DFT results

r2SCAN+SOC run on AlAs2GaIn2Sb2 (No. 1) (remark: doubtful: it includes the strain energy of another functional's geometry) finished: formation energy referenced to the I-4 phases of In2GaAlAs4 and In2GaAlSb4 = 15.00 meV atom⁻¹
LDA run on AlAs3GaIn2Sb (No. 1) (remark: doubtful: it includes the strain energy of another functional's geometry) finished: formation energy referenced to the I-4 phases of In2GaAlAs4 and In2GaAlSb4 = 13.18 meV atom⁻¹